| Crystal | Symmetry | Case | Functional | Remark | Result | observed |
|---|---|---|---|---|---|---|
| GeSiC2 | R3m, rhombohedral | at 20 GPa | r2SCAN meta-GGA | - | lattice constant a 3.060 Å; lattice constant c 15.70 Å; density 4.880 g/cm³; mean distance to the nearest neighbour 1.728 Å; shortest distance from Ge to its first shell of neighbours 1.915 Å; longest distance from Ge to its first shell of neighbours 1.915 Å | - |
| TeSe3O | P1, triclinic | +2% biaxial strain parallel to (010) | MACE-MPA-0 (machine-learned potential) | - | lowest optical phonon at the zone centre (negative if imaginary) 28.07 cm⁻¹ | - |
| Ir3Pt | R-3m, rhombohedral | - | WC | - | density of states within about 0.2 eV of the Fermi level 1.080 states/eV per atom; mean Fermi velocity 5.264 10⁵ m/s | - |
| B2NP | P-4m2, tetragonal | - | HSE06@PBE | - | calculated band gap 1.29 eV | - |
| CaY2O4 | Cmcm, orthorhombic | - | r2SCAN meta-GGA | - | lowest optical phonon at the zone centre (negative if imaginary) 33.11 cm⁻¹; mean lattice thermal conductivity at 300 K 5.375 W/(m K); mean lattice thermal conductivity at 300 K with a single isotope of each element 5.385 W/(m K) | - |
| Mn4Pd3Pt | P4/mmm, tetragonal | - | DFT-LDA | not the ground state; doubtful | spin polarisation near the Fermi level -46.77 % | - |
| 1T-NbSe2 | - | shear strain of +1.8% between the [11-20] and [0001] directions | HSE06+D3(BJ) | - | calculated band gap 0.00 eV | unstrained NbSe2 (P63/mmc): band gap 0 eV (a metal, no gap) |
| Li2MgPbSe4 | I-4 | - | SevenNet-l3i5 (machine-learned potential) | without LO-TO splitting | highest zone-center phonon 317 cm-1 | - |
| TiNbVW | F-43m, cubic | -1.5% biaxial strain parallel to (001) | r2SCAN meta-GGA | - | volume 15.7 Å³/atom | - |
| Sn3Ge3N8 | R-3m | - | PET-MAD-S 1.6 (machine-learned potential) | - | shear modulus (Hill average) 119.2 GPa; Young's modulus (Hill average) 299.0 GPa; elastic constant C11 388.6 GPa; elastic constant C12 123.6 GPa; elastic constant C13 85.92 GPa; elastic constant C33 455.8 GPa | - |
| Ta2W2Cu | I4/mmm | - | r2SCAN meta-GGA | - | volume 15.9 Å³/atom | - |
| RuPd2NiGe2 | P-4m2, tetragonal | - | DFT (PBEsol) | - | volume 14.1 Å³/atom | - |
| HgZn4Te5 | R3m, rhombohedral | - | DFT-LDA | - | volume 29.2 Å³/atom | - |
| L12-ordered Au3Cu | - | -4.5% uniaxial deformation along [111] | EAM (force field) | without LO-TO splitting | highest zone-center phonon 193 cm-1 | - |
| Au4BC | P4/mmm, tetragonal | - | OFR2 | - | volume 14.9 Å³/atom | - |
| Cu2Co2PtNi | P4/mmm, tetragonal | - | WC | - | density of states within about 0.2 eV of the Fermi level 1.159 states/eV per atom; spin polarisation near the Fermi level -70.39 %; largest spin moment on one atom 1.669 μB | - |
| ZnSnS3 | R-3, rhombohedral | - | DFT-LDA | - | volume 20.3 Å³/atom | - |
| LuSnSbO6 | P312 | - | DFT (PBEsol) | - | static dielectric constant 12.9 | - |
| KCN | Pmmn, orthorhombic | shear strain of +4.5% between the [001] and [100] directions | r2SCAN meta-GGA | - | mean distance to the nearest neighbour 1.730 Å; shortest distance from C to its first shell of neighbours 1.169 Å; longest distance from C to its first shell of neighbours 1.169 Å | - |
| ZrSn2CuN | P4/mmm, tetragonal | - | DFT (PBEsol) | doubtful | density of states within about 0.2 eV of the Fermi level 0.450 states/eV per atom | - |
| Li2AgAs | P6_3/mmc, hexagonal | - | HSE06 hybrid DFT | - | elastic constant C33 87.54 GPa; elastic constant C44 17.46 GPa; Poisson's ratio (Hill average) 0.280; longitudinal speed of sound in a polycrystal 4.144 km/s; transverse speed of sound in a polycrystal 2.291 km/s; elastic Debye temperature 295.0 K | - |
| CaF2-type CoSi2 | - | shear strain of +2.25% between the [110] and [001] directions | DFT-LDA | without LO-TO splitting | highest zone-center phonon 355 cm-1 | - |
| t-ZrO2 | - | - | AM05 | - | mean electronic relative permittivity 5.538; long-wavelength refractive index (mean over directions) 2.353; birefringence (extraordinary less ordinary index) -0.147 | electronic permittivity 4.9 (tetragonal, average over directions); ZrO2 (baddeleyite, P21/c): size of the birefringence 0.07 (single crystal, at 589 nm); ZrO2 (tetragonal, P42/nmc): refractive index 2.05 (film, visible region, approximate) |
| TiSnPtSe6 | P312, trigonal | - | rVV10 | doubtful: it relaxed to a cell whose proportions differ from the given one's by over 8% | volume 24.5 Å³/atom | - |
| Nb3Rh | Pm-3n, cubic | (111) in-plane biaxial strain of +2%, no out-of-plane cell relaxation | DFT (PBEsol) | - | lowest optical phonon at the zone centre (negative if imaginary) 99.90 cm⁻¹ | - |
| KAuS | Cmcm, orthorhombic | - | r²SCAN0 | - | calculated smallest direct gap 4.216 eV | - |
| KPO3 | R3m, rhombohedral | - | r2SCAN meta-GGA | doubtful | lattice constant c 8.517 Å | - |
| Ni2Cd3 | P-3m1, trigonal | cell parameters taken from Pd2Cd3 | PET-OMat-S (machine-learned potential) | - | lowest optical phonon at the zone centre (negative if imaginary) 61.26 cm⁻¹ | - |
| Na2TiF6 | P-31m, trigonal | - | r²SCAN+D3(BJ)-ATM | - | static dielectric constant 5.8 | - |
| Ta2TiWC2 | P3m1, trigonal | - | rSCAN | - | volume 13.2 Å³/atom | - |
| Sr2PdPtSb2 | Pc, monoclinic | - | rev-vdW-DF2 | doubtful: it includes the strain energy of another functional's geometry | formation energy -0.83 eV/atom | - |
| ZnPbF6 | R-3, rhombohedral | - | MACE-MPA-0 (machine-learned potential) | - | lowest optical phonon at the zone centre (negative if imaginary) 103.3 cm⁻¹ | - |